Simulation summary

CrFrTe2 (space group R-3m, no. 166) was studied in MS2, where its largest spin moment on one atom equals 3.110 μB.